Simulation summary

formula & symmetry & functional & BSE absorption cross-section at the first Be K-edge peak [Mb] \\
\hline
ammonium trifluoroberyllate & P2$_{1}$/c & the Bethe-Salpeter equation for an X-ray absorption spectrum (on r²SCAN's bands) & 11.7 \\